Computed values

compound & symmetry & system & functional & remark & surface energy γ [J/m^2] & measured \\
\hline
(010)-oriented marcasite-type copper diselenide surface & - & 9.2-Å-thick slab & DFT-PBEsol & - & 0.25 & - \\
(100)-oriented tetragonal Nb4CN2 surface & I4/mmm & 8.9-Å-thick slab & PET-OMAD-S (machine-learned potential) & - & 1.62 & - \\
(11-20)-oriented trigonal Be2YNbSi2 surface & P-3m1 & 5.6-Å-thick slab & PET-OMat-S (machine-learned potential) & - & 1.67 & - \\
(010)-oriented orthorhombic Cs2ZrPAs surface & Immm & 5.3-Å-thick slab & DFT-PBE & - & 0.20 & - \\
(11-20)-oriented trigonal ordered ZnSe0.5Te0.5 surface & P3m1 & 8.4-Å-thick slab & PET-OMat-S (machine-learned potential) & - & 0.17 & - \\
(010)-oriented monoclinic Ba2LaNbO6 surface & C2/m & 9.2-Å-thick slab & DFT-PBEsol & doubtful: it includes the strain energy of another functional's geometry & 1.24 & - \\
Mo2N & P63/mmc & (10-10) surface, 5.0 Å film & PET-OMat-S (machine-learned potential) & - & 2.36 & - \\
(100)-oriented C54 titanium digermanide surface & - & 6.3-Å-thick slab & DFT-PBE & - & 1.53 & - \\
(001)-oriented MnP-type palladium monosilicide surface & Pnma & 9.3-Å-thick slab & SevenNet-l3i5 (machine-learned potential) & - & 1.21 & - \\
(110)-oriented zinc-blende gallium nitride surface & F-43m & 7.9-Å-thick slab & DFT-PBE & doubtful: it includes the strain energy of another functional's geometry & 2.01 & - \\
(110)-oriented tetragonal VNbO4 surface & I4_1md & 4.7-Å-thick slab & SevenNet-0 (machine-learned potential) & - & 0.76 & - \\
VCoSi & Pnma & (010) surface, 3.5 Å film & DFT-r2SCAN & - & 2.71 & - \\
CdBiS2Br & C2/m & (100) surface, 13.3 Å film & MACE-MPA-0+D3(BJ) (machine-learned potential) & - & 0.52 & - \\
(010)-oriented orthorhombic TiRuO4 surface & Cmmm & 10.0-Å-thick slab & revPBE & doubtful: it includes the strain energy of another functional's geometry & 0.48 & - \\
(110)-oriented cubic InCo surface & Pm-3m & 8.7-Å-thick slab & vdW-DF-cx & doubtful: it includes the strain energy of another functional's geometry & 1.52 & - \\
zinc-blende CdTe & F-43m & (110) surface, 9.2 Å film & CHGNet 0.3.0 (machine-learned potential) & - & 0.07 & - \\
(11-20)-oriented trigonal BeCdZnSe3 surface & P3m1 & 5.9-Å-thick slab & PBEsol+D3(BJ) & doubtful: it includes the strain energy of another functional's geometry & 0.60 & - \\
(11-20)-oriented rhombohedral AgBiAsI surface & R3m & 6.2-Å-thick slab & PET-OMat-S (machine-learned potential) & - & 0.22 & - \\
(311)-oriented face-centered cubic magnesium surface & - & 8.1-Å-thick slab & WC & doubtful: it includes the strain energy of another functional's geometry & 0.78 & Mg (P63/mmc): mean surface energy = 0.79 J/m² \\
(11-20)-oriented hexagonal Nb2MoCN2 surface & P-6m2 & 7.4-Å-thick slab & DFT-r2SCAN & doubtful: it includes the strain energy of another functional's geometry & 2.80 & - \\
In2GaAlN4 & P3m1 & (11-20) surface, 8.4 Å film & PET-OMat-S (machine-learned potential) & - & 1.27 & - \\
(10-10)-oriented rhombohedral Li4SrP2 surface & R-3m & 6.1-Å-thick slab & PET-OMAD-S (machine-learned potential) & - & 0.99 & - \\
CdSnO3 & C2/m & (001) surface, 14.1 Å film & DFT-PBEsol & - & 0.97 & - \\
(111)-oriented cubic PdRu3 surface & Pm-3m & 4.4-Å-thick slab & r2SCAN+rVV10 & - & 2.46 & - \\